First-principles data

N12Na3Ta8(13-3) slab (C2/m); r²SCAN; surface energy 1.1 J/m2
Ca3Ge13Pt4(211) slab (Pm-3n); r²SCAN (remark: perhaps lowered by a distortion); surface energy 0.8 J/m2
BaSn2Te2(10-11) slab (P-3m1); r2SCAN+rVV10; surface energy 0.5 J/m2
ZnAl31As31Po (Cm), (100) surface; r²SCAN; surface energy 0.8 J/m2